Calculated properties

Within DFT (LDA), HfNb2O8Ti (#35) ((010) biaxial strain, ε = +3%) is found to have a net magnetization of 0.1 Bohr magnetons per atom.
PdNiSi (P-62m) (+4.5% uniaxial strain along [0001], other dimensions held) was studied in DFT (LDA), where its theoretical band-gap energy equals 0.0 eV.
In3Au2AlSb6 (C222) (on the lattice of In3Ga2AlSb6) was studied in PBE+D3, where its DOS within ~0.4 eV of E_F equals 0.483 states/eV per atom.
Within PBE+D3(BJ), Cd2AsBr (P3m1) is found to have a lowest ω_opt(Γ) (< 0 if imaginary) of 27.37 1/cm.
Within PBE+U, Gd2In17Ru4 (#121) is found to have a net magnetization of 0.0 Bohr magnetons per atom.
Within DFT-PBE, CuGe3SSe3 (R3m) is found to have a DOS within ~0.2 eV of E_F of 0.450 states/eV per atom.
Within DFT-PBEsol, Fe13Sn3 (#221) (pressure: 5 GPa) is found to have a net magnetization of 1.7 Bohr magnetons per atom.
Within MACE-MPA-0 (machine-learned potential), Mg7Nb (#225) is found to have a G_VRH of 21.95 GPa, a modulus of elasticity (Hill average) of 57.25 GPa, an elastic modulus C11 of 58.83 GPa, an elastic modulus C12 of 43.70 GPa, an elastic modulus C44 of 43.15 GPa and a ν_H of 0.304.